compound; space group; functional; result
Br6Cs3Sb; P42/m; r²SCAN+rVV10; "EFG Vzz (Sb) -2.23 ×10²¹ V/m²; Sb quadrupolar asymmetry parameter ηQ 0.06; magnitude of CQ(Sb) 29.3 MHz; highest pure quadrupole resonance frequency of antimony 8.79 MHz"
La3Ni2Pt7; R-3m; DFT (r2SCAN); formation energy from the elements -0.94 eV atom⁻¹
Li5OsO6; C2/m; DFT (r2SCAN); "electron DOS effective mass 7.6 mₑ; electron effective density of states (Nc) at 300 K 5.3e+20 cm⁻³; energy of the next same-spin conduction band above the lowest conduction band 0.05 eV; mh 4.8 mₑ; hole density-of-states effective mass 8.5 mₑ; effective density of states in the valence band at 300 K 6.3e+20 cm⁻³"
CuMg8; I4/mmm; DFT (r2SCAN); calculated band gap Eg 0.00 eV